With hybrid DFT (HSE06), we obtain for an interstitial H atom near the interface of a SiO2 layer on Si(110) (5.2 Å into the amorphous SiO2 from interface 2, bonded to 1 O at charge +1, bonded to 1 Si at charge -1) (remark: one site in one model) a net spin polarization N↑ − N↓ in charge state 0 of 1 μB, an IAO atomic charge of H for the defect in charge state 0 of 0.03 e and a largest atomic Hirshfeld spin population, on H, charge state 0 of 0.76 μB.
With hybrid DFT (HSE06), we obtain for a Si dangling bond (backed by three C) with Sb in place of the Si near the interface of SiO2 on the polar faces of 4H-SiC (0.8 Å into the 4H-SiC from interface 1, the Si face, (0001), of 4H-SiC against SiO2) (remark: one site in one model) a net spin polarization N↑ − N↓ in charge state +1 of 1 μB, a shortest interatomic distance from the Sb atom to a bonded neighbour, C, charge state +1 of 2.093 Å, an IAO atomic charge of Sb for the defect in charge state +1 of 1.20 e and a largest atomic Hirshfeld spin population, on Sb, charge state +1 of 0.46 μB.